Calculated properties

Compound & Symmetry & Functional & Computed energy band gap [eV] \\
\hline
Cd3Hg2Te5 & #44 & hybrid DFT (HSE06) & 0.79 \\
ZrCo2As2 & P-3m1 & MGGAC & 0.00 \\
MnPdN2 & #122 & v2-sregTM & 0.00 \\
Hf6C2B & #163 & DFT-PBEsol & 0.00 \\